Computed values

Q: What does r2SCAN meta-GGA give for an In atom (bonded to 5 O; to 6 O without the defect; 2.33 Å from the defect) at an O vacancy (charge +2; the missing O was bonded to 3 In and 1 Ga; nearest metals In at 2.2 Å, Ga at 2.2 Å, In at 2.3 Å, In at 2.5 Å and In at 3.3 Å) in a-InGaO (In:Ga = 3:1) (remark: not checked against measurements; a learned potential made the glass; the structure isn't a minimum in HSE06; without the cell's charged background, about 0.2 eV higher per unit of positive charge; with the core hole its sign may differ)?
A: The initial-state In 1s binding-energy shift (relative to its element's mean in the defect-free film) is 0.42 eV and the initial-state In 1s binding-energy shift (relative to the same atom without the defect) is 0.46 eV.